HSE06 hybrid DFT gives RbNaGe2O5 (Pna21) a theoretical energy gap of 4.83 eV.